Within r2SCAN meta-GGA, a Ga atom (with a share of the trapped electrons; neighbours O at 1.87, 1.92 and 1.92 Å; nearest metal Zn at 2.56 Å; 1.68 Å from the defect) at an O vacancy (charge 0; the missing O was bonded to 1 In, 1 Ga and 2 Zn; nearest metals Ga at 1.7 Å, Zn at 1.7 Å, Zn at 1.9 Å, In at 2.8 Å and Ga at 3.5 Å) in amorphous 1:3:6 indium-gallium-zinc oxide (remark: a learned potential made the glass) is found to have a s-electron gain inside the atomic sphere vs. the same atom with no defect of 0.08.
An In atom (with a share of the trapped electrons; neighbours O at 2.10, 2.16 and 2.29 Å; nearest metal Ga at 2.80 Å; 1.72 Å from the defect) at an O vacancy holding one H (charge -1; as H on metal; the missing O was bonded to 1 In, 1 Ga and 1 Zn; nearest metals In at 1.7 Å, Ga at 1.8 Å, Zn at 2.1 Å, Zn at 2.8 Å and Ga at 3.1 Å) in amorphous InGaZnO4 quenched at 3 K/ps was studied in r2SCAN meta-GGA (remark: a learned potential made the glass; metals trap two of the electrons, and in HSE06 such forms are almost never as stable as charge +1), where its s-electron gain inside the atomic sphere vs. the same atom with no defect equals 0.15.
A Zn atom (with a share of the trapped electrons; neighbours O at 2.03, 2.03 and 2.07 Å; nearest metal In at 2.62 Å; 2.39 Å from the defect) at interstitial H (charge -1; as a hydroxyl; nearest metals Zn at 2.4 Å, In at 2.6 Å, Zn at 2.6 Å, In at 2.7 Å and Zn at 2.9 Å) in amorphous 5:1:3 indium-gallium-zinc oxide was studied in r2SCAN meta-GGA (remark: a learned potential made the glass; it may ionize in a larger cell; metals trap two of the electrons, and in HSE06 such forms are almost never as stable as charge +1; includes a lasting rearrangement of the glass), where its s-electron gain inside the atomic sphere vs. the same atom with no defect equals 0.09.
A Ga atom (with a share of the trapped electrons; neighbours O at 1.88, 1.94 and 1.95 Å; nearest metal Ga at 2.43 Å; 3.97 Å from the defect) at interstitial H (charge -1; as a hydroxyl; nearest metals Ga at 2.4 Å, Ga at 2.4 Å, Ga at 2.5 Å, Ga at 2.8 Å and Ga at 3.2 Å) in amorphous Ga2O3 was studied in r2SCAN meta-GGA (remark: a learned potential made the glass; metals trap two of the electrons, and in HSE06 such forms are almost never as stable as charge +1; includes a lasting rearrangement of the glass), where its s-electron gain inside the atomic sphere vs. the same atom with no defect equals 0.12.
An In atom (with a share of the trapped electrons; neighbours O at 2.14, 2.18, 2.22, 2.23 and 2.40 Å; nearest metal Ga at 3.06 Å; 1.94 Å from the defect) at an O vacancy (charge 0; the missing O was bonded to 2 In, 1 Ga and 1 Zn; nearest metals Ga at 1.5 Å, In at 1.9 Å, Zn at 2.0 Å, In at 2.6 Å and Ga at 3.0 Å) in amorphous 3:1:2 indium-gallium-zinc oxide was studied in r2SCAN meta-GGA (remark: a learned potential made the glass), where its s-electron gain inside the atomic sphere vs. the same atom with no defect equals 0.05.
Within r2SCAN meta-GGA, a Ga atom (with a share of the trapped electrons; neighbours O at 1.89, 1.91 and 1.95 Å; nearest metal Ga at 2.48 Å; 3.94 Å from the defect) at interstitial H (charge -1; as a hydroxyl; nearest metals Ga at 2.3 Å, Zn at 2.4 Å, Ga at 2.5 Å, Ga at 2.6 Å and Ga at 2.7 Å) in gallium zinc oxide (amorphous, 5 Ga per 1 Zn) (remark: a learned potential made the glass; metals trap two of the electrons, and in HSE06 such forms are almost never as stable as charge +1; includes a lasting rearrangement of the glass) is found to have a s-electron gain inside the atomic sphere vs. the same atom with no defect of 0.12.
An In atom (with a share of the trapped electrons; neighbours O at 2.13, 2.21, 2.29 and 2.49 Å; nearest metal In at 2.88 Å; 2.21 Å from the defect) at an O vacancy (charge 0; the missing O was bonded to 3 In and 1 Ga; nearest metals In at 1.9 Å, In at 2.2 Å, In at 2.5 Å, Ga at 3.1 Å and Ga at 3.5 Å) in indium gallium oxide (amorphous, 3 In per 1 Ga) was studied in r2SCAN meta-GGA (remark: a learned potential made the glass; it may ionize in a larger cell; includes a lasting rearrangement of the glass), where its s-electron gain inside the atomic sphere vs. the same atom with no defect equals 0.16.
Within r2SCAN meta-GGA, a Zn atom (with a share of the trapped electrons; neighbours O at 1.87, 2.00 and 2.49 Å; nearest metal Zn at 2.48 Å; 1.58 Å from the defect) at an O vacancy holding one H (charge -1; as H on metal; the missing O was bonded to 1 In, 1 Ga and 2 Zn; nearest metals Zn at 1.6 Å, In at 1.6 Å, Zn at 2.1 Å, Zn at 2.4 Å and Ga at 2.9 Å) in amorphous 1:1:4 indium-gallium-zinc oxide (remark: a learned potential made the glass; it may ionize in a larger cell; metals trap two of the electrons, and in HSE06 such forms are almost never as stable as charge +1) is found to have a s-electron gain inside the atomic sphere vs. the same atom with no defect of 0.08.
A Ga atom (with a share of the trapped electrons; neighbours O at 1.87, 1.94, 1.97 and 2.32 Å; nearest metal In at 2.78 Å; 1.45 Å from the defect) at an O vacancy (charge 0; the missing O was bonded to 2 In and 1 Ga; nearest metals Ga at 1.4 Å, In at 1.8 Å, In at 2.3 Å, Zn at 2.7 Å and Zn at 3.4 Å) in amorphous 4:2:3 indium-gallium-zinc oxide was studied in r2SCAN meta-GGA (remark: a learned potential made the glass), where its s-electron gain inside the atomic sphere vs. the same atom with no defect equals 0.07.
An In atom (with a share of the trapped electrons; neighbours O at 2.17, 2.21, 2.25 and 2.26 Å; nearest metal Ga at 2.75 Å; 1.69 Å from the defect) at an O vacancy (charge 0; the missing O was bonded to 1 In, 1 Ga and 1 Zn; nearest metals Ga at 1.5 Å, In at 1.7 Å, Zn at 2.0 Å, Ga at 3.1 Å and Zn at 3.5 Å) in amorphous In-Ga-Zn oxide (In:Ga:Zn = 2:1:1) was studied in r2SCAN meta-GGA (remark: a learned potential made the glass), where its s-electron gain inside the atomic sphere vs. the same atom with no defect equals 0.11.